DFT results

Pt₃₁SnS₃₂ [No. 44] by r²SCANh => net moment 0.00 μB per atom
RbPbBiTeO₆ [No. 31] by DFT-r2SCAN => net moment 0.00 μB per atom
Mg₃Co₄GaSnGe₃ [No. 129] by DFT-r2SCAN => net moment 0.00 μB per atom
Sc2Se2S [Fddd] by DFT-r2SCAN => net moment 0.00 μB per atom